First-principles data

Ba$_{2}$LaReO$_{6}$ in No. 225; r²SCAN; energy of formation: -2.81 eV per atom
BiGaRh$_{2}$S$_{6}$ in No. 11; r²SCAN; energy of formation: -0.62 eV per atom
LaYO$_{2}$I$_{2}$ in No. 99; r²SCAN+rVV10; energy of formation: -3.05 eV per atom
Ti$_{3}$PdC in No. 74; r²SCAN; energy of formation: -0.70 eV per atom
ordered W$_{0.75}$Mo$_{0.25}$Mn$_{2}$ in No. 156; r²SCAN; energy of formation: 0.12 eV per atom
FeRhPd$_{2}$ in No. 99; r²SCAN; energy of formation: -0.10 eV per atom
Mg$_{2}$Ag$_{3}$Al$_{2}$ in No. 12; r²SCAN; energy of formation: -0.08 eV per atom
CsAgSiO$_{3}$ in No. 12; r²SCAN; energy of formation: -2.00 eV per atom
Li2RbTeI in I4mm; r²SCAN+rVV10; energy of formation: -1.33 eV per atom
K3In2As3 in Cmce; r²SCAN+rVV10; energy of formation: -0.59 eV per atom
CuCr2(P2O7)2 in P21/c; r²SCAN+U; energy of formation: -2.33 eV per atom
CdZnMnTe$_{3}$ in No. 44; r²SCAN+rVV10; energy of formation: -0.52 eV per atom
Mg$_{2}$Ir$_{3}$Ga$_{2}$ in No. 166; r²SCAN; energy of formation: -0.43 eV per atom
Y$_{2}$RhCu in No. 225; r²SCAN; energy of formation: -0.55 eV per atom
Pd$_{2}$PtAg in No. 166; r²SCAN; energy of formation: -0.03 eV per atom
KFeHBP2O9 in P-1; r²SCAN+U; energy of formation: -2.33 eV per atom
V$_{5}$CrSi$_{2}$ in No. 115; r²SCAN; energy of formation: -0.47 eV per atom
Tl5AuCl8 in I-4; r²SCAN+rVV10; energy of formation: -1.00 eV per atom
Mn$_{5}$SnO$_{8}$ in No. 119; r²SCAN+U; energy of formation: -1.93 eV per atom
CsCl-type HoCd; r²SCAN; energy of formation: -0.39 eV per atom
C$_{14}$H$_{36}$Cd$_{2}$Cl$_{8}$N$_{6}$ in No. 2; r²SCAN+rVV10; energy of formation: -0.38 eV per atom
Li$_{3}$Ag$_{2}$NpS$_{6}$ in No. 12; r²SCAN; energy of formation: -1.00 eV per atom
Ba$_{8}$PdIn$_{2}$ in No. 12; r²SCAN; energy of formation: -0.34 eV per atom
CaZrAs in No. 139; r²SCAN; energy of formation: -1.02 eV per atom